BLYP run on LaHg2Tl in Fm-3m (remark: doubtful) finished: density of states within about 0.2 eV of the Fermi level = 0.481 states/eV per atom
r2SCAN run on AuAl in P21/m, +1.5% uniaxial strain along [001] finished: density of states within about 0.2 eV of the Fermi level = 0.222 states/eV per atom
rev-vdW-DF2 run on F6 N1 Ni1 O2 in #65 (remark: doubtful: the average over energy may be far from the value at the Fermi level itself, and can even change the other way) finished: density of states within about 0.2 eV of the Fermi level = 0.809 states/eV per atom
r2SCAN+D3(BJ) run on Hf2ReS3Se3 in Cm finished: density of states within about 0.2 eV of the Fermi level = 0.169 states/eV per atom
SG4 run on Ba1 Ge1 Rh1 Sr1 in #160, biaxially strained by -2% in the (0001) plane finished: density of states within about 0.2 eV of the Fermi level = 1.048 states/eV per atom, energy relative to the unstrained cell = 8.229 meV/atom, mean in-plane stress, positive in tension = -1.940 GPa
rMS-RPBEl run on Hf2Pd3Ag in P4mm finished: density of states within about 0.2 eV of the Fermi level = 0.360 states/eV per atom
PBEsol run on PtCoO2 delafossite finished: density of states within about 0.2 eV of the Fermi level = 0.197 states/eV per atom, mean Fermi velocity = 5.646 10⁵ m/s
LDA run on Co4 Cu1 in #87, fixed Ir4Cu cell finished: density of states within about 0.2 eV of the Fermi level = 1.319 states/eV per atom, spin polarisation near the Fermi level = -73.58 %, largest spin moment on one atom = 1.762 μB
vdW-DF-cx run on Hf3Se4Te2 in C2/m finished: density of states within about 0.2 eV of the Fermi level = 0.089 states/eV per atom
WC run on Sn1 Ti3 in #221 finished: density of states within about 0.2 eV of the Fermi level = 1.475 states/eV per atom, shear modulus (Hill average) = 36.81 GPa, Young's modulus (Hill average) = 100.2 GPa, elastic constant C11 = 130.7 GPa, elastic constant C12 = 115.8 GPa, elastic constant C44 = 90.14 GPa
PBEsol run on La2Fe2CoPtB4 in C222 finished: density of states within about 0.2 eV of the Fermi level = 0.501 states/eV per atom
HSE06 run on Ni1 Pd1 Si4 Ti2 in #6, uniaxial strain ε = -3.6% along [010] finished: density of states within about 0.2 eV of the Fermi level = 0.264 states/eV per atom
LDA (VWN) run on Rh1 Ta1 in #11 finished: density of states within about 0.2 eV of the Fermi level = 0.664 states/eV per atom, mean Fermi velocity = 4.696 10⁵ m/s
r2SCAN run on W4 Zr5 in #139 finished: density of states within about 0.2 eV of the Fermi level = 1.085 states/eV per atom
SCAN run on SrRhNiBiSb in P4/nmm finished: density of states within about 0.2 eV of the Fermi level = 0.669 states/eV per atom
HISS run on B1 Fe6 Ga1 In1 in #174, spin-restricted finished: density of states within about 0.2 eV of the Fermi level = 0.209 states/eV per atom
rSCAN run on bcc elemental silver finished: density of states within about 0.2 eV of the Fermi level = 0.272 states/eV per atom, mean Fermi velocity = 14.37 10⁵ m/s
r2SCAN run on Pd8 Tl1 in #139 finished: density of states within about 0.2 eV of the Fermi level = 1.167 states/eV per atom
HSE06 run on Al3 Cu1 Ni2 in #156 finished: density of states within about 0.2 eV of the Fermi level = 0.271 states/eV per atom
LDA run on Cr3 Mn2 Ru1 V2 in #47 finished: density of states within about 0.2 eV of the Fermi level = 1.026 states/eV per atom, spin polarisation near the Fermi level = 31.31 %, largest spin moment on one atom = 1.717 μB
PBEsol run on N5 Sc4 Zr1 in #87 finished: density of states within about 0.2 eV of the Fermi level = 0.142 states/eV per atom
MS-PBEl run on Ge1 Mn8 in #139, +1.6% equibiaxial strain in (001), other strain components zero finished: density of states within about 0.2 eV of the Fermi level = 1.021 states/eV per atom
r2SCAN run on Fe4 Ga1 In1 Ni2 in #115 finished: density of states within about 0.2 eV of the Fermi level = 0.599 states/eV per atom, spin polarisation near the Fermi level = -43.25 %, largest spin moment on one atom = 2.931 μB
r2SCAN run on Ti5WC2 in Pm finished: density of states within about 0.2 eV of the Fermi level = 0.696 states/eV per atom